First-principles data

We ran r2SCAN + SOC on AgGaO₅S (space group #15) and found that its spin-splitting energy ΔE (VB) is 0.00 meV, its coefficient α of the SOC-induced valence-band spin splitting is 0.00 eV Å, its spin-splitting energy ΔE (CB) is 0.00 meV and its linear spin-splitting coefficient of the conduction band is 0.00 eV Å.

When KCrO₆I (space group #14) is calculated with r2SCAN + SOC, the spin-splitting energy ΔE (VB) is 0.00 meV, the coefficient α of the SOC-induced valence-band spin splitting is 0.00 eV Å, the spin-splitting energy ΔE (CB) is 0.00 meV and the linear spin-splitting coefficient of the conduction band is 0.00 eV Å.

We ran r2SCAN + SOC on orthorhombic BeSiN2 (space group Pna21) and found that its spin-splitting energy ΔE (VB) is 1 meV, its coefficient α of the SOC-induced valence-band spin splitting is 0.05 eV Å and its spin-splitting energy ΔE (CB) is 1 meV.

We ran r2SCAN + SOC on Hg₂KRb₂Cl₇ (space group #139) and found that its spin-splitting energy ΔE (VB) is 0.00 meV, its coefficient α of the SOC-induced valence-band spin splitting is 0.00 eV Å, its spin-splitting energy ΔE (CB) is 0.00 meV and its linear spin-splitting coefficient of the conduction band is 0.00 eV Å.

When niobium dioxide fluoride (NbO₂F) (space group #38) is calculated with r2SCAN + SOC, the spin-splitting energy ΔE (VB) is 1 meV, the spin-splitting energy ΔE (CB) is 0.00 meV and the linear spin-splitting coefficient of the conduction band is 0.18 eV Å.

We ran r2SCAN + SOC on C₁₄H₂₈N₂O₈ (space group #2) and found that its spin-splitting energy ΔE (VB) is 0.00 meV, its coefficient α of the SOC-induced valence-band spin splitting is 0.00 eV Å, its spin-splitting energy ΔE (CB) is 0.00 meV and its linear spin-splitting coefficient of the conduction band is 0.00 eV Å.

We ran r2SCAN + SOC on TaCuS₃ (space group #62) and found that its spin-splitting energy ΔE (VB) is 0.00 meV, its coefficient α of the SOC-induced valence-band spin splitting is 0.00 eV Å, its spin-splitting energy ΔE (CB) is 0.00 meV and its linear spin-splitting coefficient of the conduction band is 0.00 eV Å.

When gibbsite (ATH) is calculated with r2SCAN + SOC, the spin-splitting energy ΔE (VB) is 0.00 meV, the coefficient α of the SOC-induced valence-band spin splitting is 0.00 eV Å, the spin-splitting energy ΔE (CB) is 0.00 meV and the linear spin-splitting coefficient of the conduction band is 0.00 eV Å.

When InHg₂RbF₈ (space group #2) is calculated with r2SCAN + SOC, the spin-splitting energy ΔE (VB) is 0.00 meV, the coefficient α of the SOC-induced valence-band spin splitting is 0.00 eV Å, the spin-splitting energy ΔE (CB) is 0.00 meV and the linear spin-splitting coefficient of the conduction band is 0.00 eV Å.

When PbBa₅S₆ (space group #12) is calculated with r2SCAN + SOC, the spin-splitting energy ΔE (VB) is 0.00 meV, the coefficient α of the SOC-induced valence-band spin splitting is 0.00 eV Å, the spin-splitting energy ΔE (CB) is 0.00 meV and the linear spin-splitting coefficient of the conduction band is 0.00 eV Å.

We ran r2SCAN + SOC on YLiKCl₅ (space group #15) and found that its spin-splitting energy ΔE (VB) is 0.00 meV, its coefficient α of the SOC-induced valence-band spin splitting is 0.00 eV Å, its spin-splitting energy ΔE (CB) is 0.00 meV and its linear spin-splitting coefficient of the conduction band is 0.00 eV Å.

When potassium sulfhydrate (KSH) (space group #11) is calculated with r2SCAN + SOC, the spin-splitting energy ΔE (VB) is 0.00 meV, the coefficient α of the SOC-induced valence-band spin splitting is 0.00 eV Å, the spin-splitting energy ΔE (CB) is 0.00 meV and the linear spin-splitting coefficient of the conduction band is 0.00 eV Å.

We ran r2SCAN + SOC on La₂Si₃O₉ (space group #12) and found that its spin-splitting energy ΔE (VB) is 0.00 meV, its coefficient α of the SOC-induced valence-band spin splitting is 0.00 eV Å, its spin-splitting energy ΔE (CB) is 0.00 meV and its linear spin-splitting coefficient of the conduction band is 0.00 eV Å.

We ran r2SCAN + SOC on ScTlSe₂ (space group #166) and found that its spin-splitting energy ΔE (VB) is 0.00 meV, its coefficient α of the SOC-induced valence-band spin splitting is 0.00 eV Å, its spin-splitting energy ΔE (CB) is 0.00 meV and its linear spin-splitting coefficient of the conduction band is 0.00 eV Å.

We ran r2SCAN + SOC on C₂₈H₃₂N₂O₄S₄ (space group #2) and found that its spin-splitting energy ΔE (VB) is 0.00 meV, its coefficient α of the SOC-induced valence-band spin splitting is 0.00 eV Å, its spin-splitting energy ΔE (CB) is 0.00 meV and its linear spin-splitting coefficient of the conduction band is 0.00 eV Å.

When C16H10F2N2 (space group P21/c) is calculated with r2SCAN + SOC, the spin-splitting energy ΔE (VB) is 0.00 meV, the coefficient α of the SOC-induced valence-band spin splitting is 0.00 eV Å, the spin-splitting energy ΔE (CB) is 0.00 meV and the linear spin-splitting coefficient of the conduction band is 0.00 eV Å.

We ran r2SCAN + SOC on NaGeO₅As (space group #15) and found that its spin-splitting energy ΔE (VB) is 0.00 meV, its coefficient α of the SOC-induced valence-band spin splitting is 0.00 eV Å, its spin-splitting energy ΔE (CB) is 0.00 meV and its linear spin-splitting coefficient of the conduction band is 0.00 eV Å.

When AcSbF₈ (space group #11) is calculated with r2SCAN + SOC, the spin-splitting energy ΔE (VB) is 0.00 meV, the coefficient α of the SOC-induced valence-band spin splitting is 0.00 eV Å, the spin-splitting energy ΔE (CB) is 0.00 meV and the linear spin-splitting coefficient of the conduction band is 0.00 eV Å.

When NbOICl₂ (space group #5) is calculated with r2SCAN + SOC, the spin-splitting energy ΔE (VB) is 11 meV, the coefficient α of the SOC-induced valence-band spin splitting is 0.11 eV Å and the spin-splitting energy ΔE (CB) is 21 meV.

We ran r2SCAN + SOC on Bi₃LuO₄Cl₄ (space group #38) and found that its spin-splitting energy ΔE (VB) is 10 meV, its coefficient α of the SOC-induced valence-band spin splitting is 0.30 eV Å, its spin-splitting energy ΔE (CB) is 25 meV and its linear spin-splitting coefficient of the conduction band is 0.50 eV Å.

When BaCa2WN4 (space group Pbca) is calculated with r2SCAN + SOC, the spin-splitting energy ΔE (VB) is 0.00 meV, the coefficient α of the SOC-induced valence-band spin splitting is 0.00 eV Å, the spin-splitting energy ΔE (CB) is 0.00 meV and the linear spin-splitting coefficient of the conduction band is 0.00 eV Å.

When KHfS3 (space group C2/c) is calculated with r2SCAN + SOC, the spin-splitting energy ΔE (VB) is 0.00 meV, the coefficient α of the SOC-induced valence-band spin splitting is 0.00 eV Å, the spin-splitting energy ΔE (CB) is 0.00 meV and the linear spin-splitting coefficient of the conduction band is 0.00 eV Å.

When MgBiLiF₆ (space group #163) is calculated with r2SCAN + SOC, the spin-splitting energy ΔE (VB) is 0.00 meV, the coefficient α of the SOC-induced valence-band spin splitting is 0.00 eV Å, the spin-splitting energy ΔE (CB) is 0.00 meV and the linear spin-splitting coefficient of the conduction band is 0.00 eV Å.

When C₂₀H₁₄CdO₁₀ (space group #2) is calculated with r2SCAN + SOC, the spin-splitting energy ΔE (VB) is 0.00 meV, the coefficient α of the SOC-induced valence-band spin splitting is 0.00 eV Å, the spin-splitting energy ΔE (CB) is 0.00 meV and the linear spin-splitting coefficient of the conduction band is 0.00 eV Å.